First-principles data

According to LDA, 3R-WS2 in R3m (remark: doubtful: it includes the strain energy of another functional's geometry) has an energy relative to the 2H phase of 1.21 meV atom⁻¹.
At the PET-MAD-S 1.6 (machine-learned potential) level, 1T-TaSe2 in P-3m1 (remark: doubtful: it includes the strain energy of another functional's geometry) shows an energy relative to the 2H phase of 24.10 meV atom⁻¹.
According to LDA, WTe2 in Pa-3 (remark: doubtful: it includes the strain energy of another functional's geometry) has an energy relative to the 2H phase of 475.2 meV atom⁻¹.
According to optB88-vdW, TaS₂ in R3̄m, rhombohedral (remark: doubtful: it includes the strain energy of another functional's geometry) has an energy relative to the 2H phase of 20.09 meV atom⁻¹.
At the r2SCAN level, ReTe₂ in Pa3̄, cubic (remark: doubtful: it includes the strain energy of another functional's geometry) shows an energy relative to the 2H phase of 46.57 meV atom⁻¹.